- orthorhombic Al6Cu2CoIr3 (Pmm2, no. 25), Pd dopant on a Cu site (14-fold site), on 1 of 8 sublattice sites: DFT (PBEsol) a-axis lattice constant 2.926 angstrom, unit-cell parameter b 4.211 angstrom, c-axis length 12.65 angstrom, ⟨d⟩ from the doped site to its 14 NNs 2.768 angstrom, relative change in volume per atom 0.329 %
- tetragonal Ga3NbTi4 (I4/mcm, no. 140), (101) face, thickness t = 9.0 Å: DFT (r2SCAN) (remark: doubtful) surface formation energy 1.97 J/m2
- monoclinic HgAu2Li2Hf (Cm, no. 8): DFT (PBEsol) average volume per atom 17.3 Å^3/atom
- HfZr2AlC (Cmc21): DFT (r2SCAN) average volume per atom 17.9 Å^3/atom
- USOCl2 (R3m): HSE06+D3(BJ) (remark: doubtful: the cell and its end members may not have kept one structure) alloy formation enthalpy from the R-3m parent compounds UO2Cl2 and US2Cl2 21.17 meV per atom
- TiW8 (I4/mmm): DFT (PBEsol) electronic density of states near the Fermi level (within about 0.2 eV) 0.355 states/eV per atom
- Pb4SnSe2Te3 (I4mm): WC (remark: doubtful: the gap is so narrow that the bands may be inverted) orientationally averaged effective hole mass (harmonic average) 0.182 m0
- VTaC2 (P3), neutral Ta vacancy (site 1 of 3), 36-atom cell, from the pure elements: r²SCAN+SOC (remark: doubtful: it includes the strain energy of another functional's geometry) E_form 7.41 eV
- trigonal AlGaBP3 (P3m1, no. 156), neutral B on the P site (site 2 of 6), 48 atoms per supercell: DFT (r2SCAN) average outward breathing displacement of the defect's nearest neighbours 0.028 angstrom, maximum host-atom displacement 0.600 angstrom
- X1-gadolinium orthosilicate, Al dopant on a Si site, on 1 of 4 sublattice sites: hybrid DFT (HSE06) calculated largest Eg near the Fermi energy 4.984 eV, calculated energy of the lowest unoccupied state relative to the highest occupied state 1.070 eV, net spin magnetic moment per cell 55 μB, largest single-site spin moment (m_max) 6.941 μB [measured: undoped Gd2SiO5 (monoclinic, P21/c): band gap = 5.95 eV (single crystal)]
- tetragonal Cs2SeF4Cl2 (I4/m, no. 87), (101) face, thickness t = 5.8 Å: DFT (r2SCAN) ionization energy 6.18 eV
- orthorhombic ZnHgSe2 (Pna21, no. 33): Stillinger-Weber (force field) polycrystalline shear modulus in the Voigt-Reuss-Hill approximation 22.67 GPa, modulus of elasticity (Hill average) 60.16 GPa, νH 0.327, polycrystalline longitudinal elastic wave velocity vl 3.561 km/s, polycrystalline transverse sound velocity 1.806 km/s, Debye temperature from elastic wave velocities 205.2 K
- tetragonal Ga2S2Te (I41md, no. 109), Ta dopant on a Ga site, on 1 of 16 sublattice sites: HISS calculated energy of the lowest unoccupied state relative to the highest occupied state 1.877 eV, net spin magnetic moment per cell 2 μB, largest single-site spin moment (m_max) 1.139 μB
- monoclinic GaOsCo3 (Cm, no. 8): optPBE-vdW electronic density of states near the Fermi level (within about 0.4 eV) 1.284 states/eV per atom, spin polarization near the Fermi level -7.73 %, largest single-site spin moment (m_max) 0.483 μB, alloy formation enthalpy from the I4/m parent compounds Os4Ga and Co4Ga 15.47 meV per atom
- trigonal Pb2MgS2Se (P-3m1, no. 164), (10-10) face, thickness t = 14.0 Å: DFT-LDA (remark: doubtful: it includes the strain energy of another functional's geometry) surface formation energy 0.60 J/m2
- tetragonal SnInPd2Sr (P4/nmm, no. 129): hybrid DFT (HSE06) calculated energy band gap 0.00 eV
- HfTiSi2O8 (Immm), (001) surface, 9.6 Å film: DFT-LDA calculated energy band gap 0.81 eV
- orthorhombic CoW4MoTa6 (Imm2, no. 44): PET-OMat-S (machine-learned potential) polycrystalline shear modulus in the Voigt-Reuss-Hill approximation 81.72 GPa, modulus of elasticity (Hill average) 219.0 GPa, highest Γ-point phonon frequency of the simulation cell 223.5 1/cm, alloy formation enthalpy from the Immm parent compounds Ta6Mo5Co and Ta6W5Co 3.155 meV per atom, νH 0.340, polycrystalline longitudinal elastic wave velocity vl 4.529 km/s
- gamma-nickel, (110) face, thickness t = 6.1 Å: DFT (r2SCAN) (remark: doubtful: it includes the strain energy of another functional's geometry) surface formation energy 2.54 J/m2 [measured: Ni (Fm-3m): mean surface energy = 2.28 J/m² (solid-vapor surface)]
- tetragonal CrBO4 (I-4, no. 82), (100) face, thickness t = 4.6 Å: WC electron affinity 6.07 eV
- cubic Ir3Cr (Pm-3m, no. 221), Nb dopant on an Ir site, 16.7% Nb substitution: PBEsol+DMFT long-time d-shell moment in the paramagnet (maximum over sites) 1.106 μB, highest instantaneous on-site magnetic moment of the d electrons 2.301 μB
- monoclinic Cu2Ag3Co (C2/m, no. 12), (100) face, thickness t = 12.3 Å: PBEsol+DMFT long-time d-shell moment in the paramagnet (maximum over sites) 1.639 μB, highest instantaneous on-site magnetic moment of the d electrons 1.846 μB
- tetragonal Y2Ge2Bi (P4/mbm, no. 127), neutral Y on the Bi site, 30 atoms per supercell, pure elements as reference: DFT (r2SCAN) E_form -1.39 eV
- rhombohedral AuRbCsCl (R3m, no. 160), (11-20) face, thickness t = 14.4 Å: r²SCAN+D3(BJ) ionization energy 4.67 eV
- tetragonal Ni4Ti7La (I-4m2, no. 119), middle one of the dopant pairs: HISS electronic density of states near the Fermi level (within about 0.4 eV) 0.775 states/eV per atom
- monoclinic Ge4Si11C (Cm, no. 8), neutral missing Ge atom (site 2 of 4), 32 atoms per supercell, pure elements as reference: PET-MAD-S 1.6 (machine-learned potential) E_form 2.94 eV
- Ni3Au2In2 (R-3m), (0001) surface, 13.3 Å film: MACE-MPA-0 (machine-learned potential) surface formation energy 1.03 J/m2
- monoclinic Zn5Ir2La5 (C2/m, no. 12): DFT (r2SCAN) minimum interatomic distance 2.584 angstrom
- tetragonal Sc4CS3 (I4/mmm, no. 139), Se dopant on a S site (site 2 of 2), on 1 of 12 sublattice sites: DFT (PBEsol) substitution energy E_sub 0.98 eV
- monoclinic Ni2Co3O8 (C2/m, no. 12), (100) face, thickness t = 13.3 Å: DFT (r2SCAN) electronic density of states near the Fermi level (within about 0.2 eV) 0.329 states/eV per atom, spin polarization near the Fermi level 52.10 %, largest single-site spin moment (m_max) 1.449 μB
- trigonal Al2HfSr3O9 (P-3m1, no. 164), Ga dopant on an Al site, 25% Ga substitution: DFT (PBEsol) electronic density of states near the Fermi level (within about 0.4 eV) 0.621 states/eV per atom
- triclinic GaAl3PAs2Sb (P1, no. 1): SCAN (remark: doubtful: it includes the strain energy of another functional's geometry) alloy formation enthalpy from the I-4 parent compounds Ga4PAs2Sb and Al4PAs2Sb 2.762 meV per atom